According to r2SCAN+rVV10 with HSE06 band edges, Pbam Pb3O4 (100)/Ia-3 Lu2O3 (100) has a valence band offset ΔEv (positive if lower in Lu2O3) of 0.458 eV and a conduction band offset ΔEc (positive if lower in Lu2O3) of -3.52 eV.